Computed values

Calculations on Se on O's site in monoclinic HfO2 (P21/c) (in its lowest form at each charge) with HSE (remark: not checked against measurements) yield a formation energy change ΔE_form of the defect in charge state 0 for a -1.5% hydrostatic change in cell volume of 122 meV, a formation energy change ΔE_form of the defect in charge state 0 for a +1.5% hydrostatic change in cell volume of -144 meV, a ΔE_form (-2% biaxial strain, (001) plane, q = 0) of 745 meV, a ΔE_form (+2% biaxial strain, (001) plane, q = 0) of -683 meV, a formation energy change ΔE_form of the defect in charge state 0 (uniaxial stress ∥ [100], -1% strain) of 26 meV and a formation energy change ΔE_form of the defect in charge state 0 (uniaxial stress ∥ [100], +1% strain) of -37 meV.
With HSE, we obtain for interstitial H in diamond cubic Si (Fd-3m) (in its lowest form at each charge) a hydrostatic strain-induced shift in formation energy for charge state q = -1 at ΔV/V = -1.5%, with EF at the valence band maximum of 1 meV, a hydrostatic strain-induced shift in formation energy for charge state q = -1 at ΔV/V = +1.5%, with EF at the valence band maximum of -3 meV, a ΔEf at -2% biaxial strain in the (001) plane, lowest-energy defect orientation, q = -1, EF = E_VBM of -104 meV, a ΔEf at +2% biaxial strain in the (001) plane, lowest-energy defect orientation, q = -1, EF = E_VBM of -185 meV, a formation energy at -1% strain under [110] uniaxial stress relative to the unstrained crystal, charge state -1, energetically most favourable orientation, Fermi level at the valence band maximum of -83 meV and a formation energy at +1% strain under [110] uniaxial stress relative to the unstrained crystal, charge state -1, energetically most favourable orientation, Fermi level at the valence band maximum of -50 meV.